(101)-oriented α-cristobalite SiO2 capped with 4.9 Cl atoms per nm² of surface, RuO4 adsorbed, at a gas pressure of 10 Pa, in a 1.63 nm² simulation cell | transition-state theory on rev-vdW-DF2//r²SCAN+rVV10 (remark: not checked against measurements) | log10 θeq of the intact molecule at 250 °C, neglecting reactions: -9.3